Crystal & Space group & Case & Functional & Remark & Result \\
\hline
YScAu$_2$Ge$_2$ & P3m1 & - & AM05 & - & density of states within about 0.2 eV of the Fermi level 0.279 states/eV per atom \\
AgNi7 & P4/mmm & - & DFT (PBEsol) & - & density of states within about 0.2 eV of the Fermi level 1.518 states/eV per atom; spin polarisation near the Fermi level -76.42 %; shear modulus (Hill average) 86.81 GPa; Young's modulus (Hill average) 228.3 GPa; elastic constant C11 349.1 GPa; elastic constant C12 107.2 GPa \\
Nb4N3 & R-3m & - & SOGGA & - & density of states within about 0.2 eV of the Fermi level 0.445 states/eV per atom \\
Hf2MoIn & P4/mmm & at 4 GPa & r²SCAN-L & - & density of states within about 0.2 eV of the Fermi level 0.534 states/eV per atom; mean Fermi velocity 4.301 10⁵ m/s \\
Co$_4$Pd & Immm & - & DFT (PBEsol) & - & density of states within about 0.2 eV of the Fermi level 1.069 states/eV per atom; spin polarisation near the Fermi level -72.32 %; shear modulus (Hill average) 102.3 GPa; Young's modulus (Hill average) 266.5 GPa; largest spin moment on one atom 1.779 μB; Poisson's ratio (Hill average) 0.303 \\
Hf2CoSn3 & Cmmm & - & PBEsol+SOC & - & density of states within about 0.2 eV of the Fermi level 0.855 states/eV per atom \\
delafossite PdCoO2 & R-3m & +1.2% biaxial strain in the (0001) plane & DFT (PBEsol) & - & density of states within about 0.2 eV of the Fermi level 0.169 states/eV per atom; mean Fermi velocity 5.111 10⁵ m/s; energy relative to the unstrained cell 3.450 meV/atom; mean in-plane stress, positive in tension 4.427 GPa \\
LaCoGe$_3$ & I4mm & - & r2SCAN meta-GGA & - & density of states within about 0.2 eV of the Fermi level 0.354 states/eV per atom \\
PtAuBi$_3$ & P2$_1$/m & on the lattice of NiAuBi3 & r2SCAN meta-GGA & - & density of states within about 0.2 eV of the Fermi level 0.407 states/eV per atom \\
In$_2$NSb & R3m & - & vdW-DF3-opt2 & - & density of states within about 0.2 eV of the Fermi level 0.415 states/eV per atom \\
ordered Sn$_{0.3}$Ge$_{0.3}$Si$_{0.4}$ & R3m & - & revTPSS & - & density of states within about 0.2 eV of the Fermi level 0.067 states/eV per atom \\
CrB-type ZrAl & Cmcm & - & WC & - & density of states within about 0.2 eV of the Fermi level 0.749 states/eV per atom \\
Sn$_4$Si$_3$C & P3m1 & +1.5% biaxial strain in the (0001) plane & DFT-LDA & - & density of states within about 0.2 eV of the Fermi level 0.141 states/eV per atom \\
LuZr$_3$ & P$\bar{6}$m2 & - & LDA (VWN) & - & density of states within about 0.2 eV of the Fermi level 1.100 states/eV per atom; mean Fermi velocity 2.396 10⁵ m/s \\
4H hexagonal metallic silver & - & - & DFT (PBEsol) & - & density of states within about 0.2 eV of the Fermi level 0.273 states/eV per atom; mean Fermi velocity 13.52 10⁵ m/s \\
Sr$_2$GaO$_4$ & I4/mmm & on the lattice of Sr2AlO4 & DFT (PBEsol) & doubtful: the average over energy may be far from the value at the Fermi level itself, and can even change the other way & density of states within about 0.2 eV of the Fermi level 1.321 states/eV per atom \\
CoPSe & Pmn21 & - & r²SCAN+rVV10 & - & density of states within about 0.2 eV of the Fermi level 0.041 states/eV per atom \\
Sc4NbTe4 & C2/m & - & OFR2 & - & density of states within about 0.2 eV of the Fermi level 0.721 states/eV per atom \\
ZrTaSe3Te & P3m1 & at 4 GPa & MS-B86bl & - & density of states within about 0.2 eV of the Fermi level 0.686 states/eV per atom \\
ScPtNiZn & I$\bar{4}$m2 & - & r2SCAN meta-GGA & - & density of states within about 0.2 eV of the Fermi level 0.358 states/eV per atom; mean Fermi velocity 5.875 10⁵ m/s \\
B2 AuMg & Pm$\bar{3}$m & - & OFR2 & - & density of states within about 0.2 eV of the Fermi level 0.279 states/eV per atom; mean Fermi velocity 13.44 10⁵ m/s \\
RuGe$_2$Al$_6$ & P$\bar{6}$2m & - & TM & - & density of states within about 0.2 eV of the Fermi level 0.272 states/eV per atom \\
MoTi$_3$CN$_3$ & Pmm2 & - & AM05 & - & density of states within about 0.2 eV of the Fermi level 0.435 states/eV per atom \\
Ge$_3$S$_4$Se$_2$ & P3m1 & - & PBEsol+SOC & - & density of states within about 0.2 eV of the Fermi level 0.139 states/eV per atom \\
NiB & Cmcm & +4.5% shear strain between [010] and [100] & HSE06 hybrid DFT & - & density of states within about 0.2 eV of the Fermi level 0.192 states/eV per atom; mean Fermi velocity 6.703 10⁵ m/s; energy relative to the unstrained cell 7.239 meV/atom; shear stress 6.543 GPa \\
NbNiSi & P6$_3$mc & - & SOGGA & - & density of states within about 0.2 eV of the Fermi level 0.590 states/eV per atom \\
YZr$_2$Cu & P4mm & - & HISS+SOC & - & density of states within about 0.2 eV of the Fermi level 0.650 states/eV per atom; mean Fermi velocity 3.321 10⁵ m/s \\
SnSe (stannous selenide) & P3m1 & on the lattice of GeSe & DFT-LDA & - & density of states within about 0.2 eV of the Fermi level 0.152 states/eV per atom; mean Fermi velocity 5.877 10⁵ m/s \\
Si$_5$C & I$\bar{4}$m2 & - & r2SCAN meta-GGA & - & density of states within about 0.2 eV of the Fermi level 0.031 states/eV per atom \\
Bi$_3$AlIn$_2$ & Cm & - & optB88-vdW & - & density of states within about 0.2 eV of the Fermi level 0.457 states/eV per atom \\
MnRuAl & P4/nmm & on the lattice of MnFeAl & DFT (PBEsol) & - & density of states within about 0.2 eV of the Fermi level 0.963 states/eV per atom \\
TiVW$_2$N$_4$ & Pmm2 & - & DFT-LDA & - & density of states within about 0.2 eV of the Fermi level 0.332 states/eV per atom \\